Calculated properties

DD-RSH-CAM predicts that Ge replacing Al (GeAl) in ordered Ga0.875Al0.125As in F-43m (ordered alloy) (remark: spin-orbit coupling matters here, and is left out; a less sure level; this method missed its lab check) has a transition level above valence band (+1/0) of 1.69 eV and a transition level below conduction band (+1/0) of 0.02 eV.

DFT (r2SCAN) gives the H–Zn complex (H(i)–Zn(Al)) in aluminum nitride AlN (spin magnetic moments of 1 and 0 μB in charge states -1 and -2, respectively) (remark: one charge is never the lowest (negative U); the pair isn't bound at some charges; this method missed its lab check) a transition level above valence band (-1/-2) of 2.35 eV and a transition level below conduction band (-1/-2) of 2.56 eV.